Computed values

Experimentally, FeBiO3 (perovskite) has a saturation moment per atom of 0.01 μB (in a saturating field, 5 K, weak ferromagnetism of canted antiferromagnet, epitaxial film, SQUID magnetometry). According to LAK, rhombohedral FeBiO3 (space group R3c) has a magnetization M of 0.00 μ_B/atom. According to HSE, Mg2GeCoO4 (space group R3m) has a magnetization M of 0.38 μ_B/atom.